Crystal, System, Method, Remark, Result
α-cristobalite SiO2(101) with 4.9 single silanols per nm², "reaction O-InMe2* + tBuOH → O-InMe(OtBu)* + CH4 (co-reactant's ligand exchange; following O-H* + InMe3 → O-InMe2* + CH4; the grafted In is bonded to one O and one OH of the surface), 1.63 nm² cell", r²SCAN+rVV10, -, "computed electronic gap of the thin slab model with its surface states prior to the reaction step 5.19 eV; computed E_gap (thin slab, incl. surface states, TS) 5.28 eV; computed energy gap of the reacted thin slab including surface states once any gaseous product has left 5.02 eV"
"hydroxylated α-Al2O3(0001), with 15.3 bridging OH per nm²", "reaction O-H* + P(NMe2)3 → O-P(NMe2)2* + HNMe2 (first ligand exchange), 1.37 nm² cell", r²SCAN+rVV10, -, computed energy gap of the reacted thin slab including surface states once any gaseous product has left 4.16 eV
β-Si3N4(0001) with 6.0 NH2 and 6.0 NH per nm², "reaction N-H* + TiCp(NMe2)3 → N-Ti(C5H5)(NMe2)2* + HNMe2 (first ligand exchange), 1.50 nm² cell", r²SCAN+rVV10, -, computed energy gap of the reacted thin slab including surface states once any gaseous product has left 2.58 eV
silicon (100) surface in the 2×1 reconstruction with one fluorine atom at each end of every dimer, "etch step (*Si)2(*SiF)SiF + NF3(g) → (*Si)(*SiF)SiF2 + *Si(NF2) (NF3 breaking the Si-Si back bond), computational cell spanning 1.18 nm² in the surface plane", r²SCAN+rVV10, "its k-points omit Γ, so the gap may be too wide; other bonds change too", computed bandgap of the thin slab with surface states in the adsorbed-product configuration 1.56 eV
otherwise bare GaN(112̄0) surface, "reaction NH3(g) + Cl* → NH2* + HCl(g) (exchange with a surface group; the molecule's H atom bonds to the surface group's Cl atom, and the rest of the molecule stays on the surface) at a surface Ga atom, a neighbouring N is H-terminated, 1.14 nm² supercell", r²SCAN+rVV10, "its k-points omit Γ, so the gap may be too wide", computed electronic gap of the thin slab model with its surface states prior to the reaction step 2.80 eV; computed energy gap of the reacted thin slab including surface states once any gaseous product has left 2.68 eV
pristine In₀.₅Ga₀.₅As(110), "etch step HF(g) → F (on 1 Ga) + H (on 1 As) (HF splitting its H-F bond, starting over Ga and As), computational cell spanning 1.46 nm² in the surface plane", HSE06-D3(BJ)//r²SCAN+rVV10, "its k-points omit Γ, so the gap may be too wide; the alloy is an ordered stand-in", "computed thin-slab bandgap (before the etch step, surface states included) 1.97 eV; vacuum-referenced highest occupied eigenvalue of the slab prior to the step -5.54 eV; energy of the lowest unoccupied state of the initial slab, referenced to vacuum -3.57 eV; computed electronic gap of the thin slab model at the TS geometry, counting surface states 1.99 eV; computed bandgap of the thin slab with surface states in the adsorbed-product configuration 1.98 eV"
pristine GaSb(110), "etch step *GaF + HF(g) → *GaF-F + H (on 1 Sb), where F is shared with Ga (HF splitting its H-F bond; once the site has reacted with 1 HF), computational cell spanning 1.58 nm² in the surface plane", HSE06-D3(BJ)//r²SCAN+rVV10, "its k-points omit Γ, so the gap may be too wide", "computed thin-slab bandgap (before the etch step, surface states included) 1.66 eV; vacuum-referenced highest occupied eigenvalue of the slab prior to the step -5.46 eV; energy of the lowest unoccupied state of the initial slab, referenced to vacuum -3.79 eV; computed electronic gap of the thin slab model at the TS geometry, counting surface states 1.65 eV; computed bandgap of the thin slab with surface states in the adsorbed-product configuration 1.59 eV"
adsorbate-free GaP(110), "reaction As4(g) → As4* (adsorption of a growth species), calculated in a cell of 1.25 square nanometers", HSE06-D3(BJ)//r²SCAN+rVV10, "its k-points omit Γ, so the gap may be too wide", "computed band gap of the slab model including surface states, pre-adsorption 2.34 eV; pre-adsorption slab HOMO vs. E_vac -6.03 eV; LUMO of the slab before adsorption vs. vacuum -3.69 eV; computed slab band gap after adsorption 2.36 eV; E_HOMO − E_vac of the slab with the molecule adsorbed -5.63 eV; slab LUMO energy with the molecule adsorbed, vacuum-referenced -3.28 eV"
Ge(100)-(2×1) surface with one OH and one H per dimer (all OH on the same side of the dimer row), "etch step (*Ge)2(*GeH)Ge(OH) + HBr(g) → (*Ge)2(*GeH)GeBr + H2O(g) (HBr replacing OH), Ge site (starting bonds O 1.80, Ge 2.44, Ge 2.45, Ge 2.52 Å) whose 1.80 Å bond is broken, cell area 1.28 nm²", HSE06-D3(BJ)//r²SCAN+rVV10, "its k-points omit Γ, so the gap may be too wide; the saddle covers only a later part of the step", "computed electronic gap of the thin slab model at the TS geometry, counting surface states 1.59 eV"